Computed values

| Formula | Space group | Case | Functional | Remark | Result |
|---|---|---|---|---|---|
| NiIr2Cu3 | Pmmm, no. 47 | - | DFT-PBEsol | - | lowest optical phonon frequency at Γ (imaginary shown as negative) 75.80 cm⁻¹ |
| Cd2ZnC10N4O8H14Cl4 | P-1, no. 2 | - | PET-OMat-S (machine-learned potential) | - | lowest optical phonon frequency at Γ (imaginary shown as negative) 47.84 cm⁻¹ |
| CuPdTi2 | Pm, no. 6 | - | MACE-MPA-0 (machine-learned potential) | - | lowest optical phonon frequency at Γ (imaginary shown as negative) 81.64 cm⁻¹ |
| BaLuLiTe3 | P21/m, no. 11 | - | PET-MAD-S 1.6+D3(BJ) (machine-learned potential) | - | lowest optical phonon frequency at Γ (imaginary shown as negative) 38.40 cm⁻¹ |
| TaWAl10 | P312, no. 149 | - | EAM (force field) | - | lowest optical phonon frequency at Γ (imaginary shown as negative) 35.99 cm⁻¹ |
| CdCu2I4 | I-42m | - | GFN1-xTB (tight binding) | - | lowest optical phonon frequency at Γ (imaginary shown as negative) 54.34 cm⁻¹ |
| Y3Fe5O12 | Ia-3d | - | DFT-r2SCAN | - | lowest optical phonon frequency at Γ (imaginary shown as negative) 95.92 cm⁻¹ |
| FeSeO4 | Cmcm | - | DFT-PBEsol | not the ground state; doubtful | lowest optical phonon frequency at Γ (imaginary shown as negative) -40.97 cm⁻¹ |
| TeAsCl | P3m1, no. 156 | - | PBEsol+D3(BJ) | - | lowest optical phonon frequency at Γ (imaginary shown as negative) 116.0 cm⁻¹ |
| LiAg2VS3Se | Cm, no. 8 | - | DFT-r2SCAN | - | lowest optical phonon frequency at Γ (imaginary shown as negative) 40.76 cm⁻¹ |
| C4F6 | R-3m, no. 166 | under biaxial strain of +3% in the (0001) plane | PBEsol+D3(BJ) | - | lowest optical phonon frequency at Γ (imaginary shown as negative) -58.28 cm⁻¹ |
| BaCu2S2 | I4/mmm | -1.5% uniaxial strain along [110] | DFT-r2SCAN | doubtful: the differences between the cells may be largely numerical noise or rounding | lowest optical phonon frequency at Γ (imaginary shown as negative) 72.60 cm⁻¹ |
| Cs6H4ClF | C2/m, no. 12 | - | r²SCAN+D3(BJ) | - | lowest optical phonon frequency at Γ (imaginary shown as negative) 30.48 cm⁻¹; average ε∞ 2.686; static refractive index n(0) averaged over directions 1.639 |
| Ag2CdTiSSe3 | Amm2, no. 38 | - | MACE-MPA-0 (machine-learned potential) | - | lowest optical phonon frequency at Γ (imaginary shown as negative) 17.55 cm⁻¹ |
| Mo3InC2 | P63/mmc, no. 194 | - | DFT-PBEsol | - | lowest optical phonon frequency at Γ (imaginary shown as negative) 41.82 cm⁻¹ |
| TiCu6Al6 | Immm, no. 71 | - | EAM (force field) | - | lowest optical phonon frequency at Γ (imaginary shown as negative) 26.61 cm⁻¹ |
| Rh2Cu3Pt3 | C222, no. 21 | - | PET-OMAD-S (machine-learned potential) | - | lowest optical phonon frequency at Γ (imaginary shown as negative) 85.48 cm⁻¹ |
| AlPSnS | P3m1, no. 156 | - | PET-OMAD-S+D3(BJ) (machine-learned potential) | - | lowest optical phonon frequency at Γ (imaginary shown as negative) 64.86 cm⁻¹ |
| TaZrInAl | P4mm, no. 99 | - | DFT-PBEsol | - | lowest optical phonon frequency at Γ (imaginary shown as negative) 94.04 cm⁻¹ |
| TiNbPd8 | P4/m | - | MACE-MPA-0 (machine-learned potential) | - | lowest optical phonon frequency at Γ (imaginary shown as negative) 91.44 cm⁻¹ |
| YRhP | I41md, no. 109 | - | PET-OMat-S (machine-learned potential) | - | lowest optical phonon frequency at Γ (imaginary shown as negative) 95.40 cm⁻¹ |
| Ga3AlNBi3 | Pmm2, no. 25 | - | DFT-PBEsol | - | lowest optical phonon frequency at Γ (imaginary shown as negative) -140.8 cm⁻¹ |
| Nb2RuTi3 | P63/mmc, no. 194 | - | PET-OMat-S (machine-learned potential) | - | lowest optical phonon frequency at Γ (imaginary shown as negative) 117.9 cm⁻¹ |
| C2H4O2SSe | Pc | at 4.5 GPa | r²SCAN+D3(BJ) | - | lowest optical phonon frequency at Γ (imaginary shown as negative) 44.76 cm⁻¹ |
| Hf2Al | I4/mmm, no. 139 | - | PET-OMat-S (machine-learned potential) | - | lowest optical phonon frequency at Γ (imaginary shown as negative) 129.1 cm⁻¹ |
| ordered Zr0.2Ti0.8Se2 | P-3m1, no. 164 | - | rVV10 | - | lowest optical phonon frequency at Γ (imaginary shown as negative) 16.24 cm⁻¹ |
| KBa2BiO5 | Immm, no. 71 | - | DFT-PBEsol | - | lowest optical phonon frequency at Γ (imaginary shown as negative) -30.91 cm⁻¹; average ε∞ 4.337; static refractive index n(0) averaged over directions 2.083 |
| Al6O | R-3m | on the lattice of Ga6O | DFT-PBEsol | - | lowest optical phonon frequency at Γ (imaginary shown as negative) 51.94 cm⁻¹ |
| Al3PAsSb | P3m1, no. 156 | - | PET-OMAD-S+D3(BJ) (machine-learned potential) | - | lowest optical phonon frequency at Γ (imaginary shown as negative) 21.94 cm⁻¹ |
| LiNbIrIn | F-43m, no. 216 | - | DFT-r2SCAN | - | lowest optical phonon frequency at Γ (imaginary shown as negative) 166.1 cm⁻¹ |
| RhPdBi | P4/nmm, no. 129 | - | SevenNet-l3i5 (machine-learned potential) | - | lowest optical phonon frequency at Γ (imaginary shown as negative) 62.65 cm⁻¹ |
| IrPtCuAl3 | Cmmm, no. 65 | - | PET-OMat-S (machine-learned potential) | - | lowest optical phonon frequency at Γ (imaginary shown as negative) 46.13 cm⁻¹ |